| Compound | Functional | ω_LO,max [cm^-1] |
|---|---|---|
| boron subarsenide (B6As) | r2SCAN meta-GGA | 984 |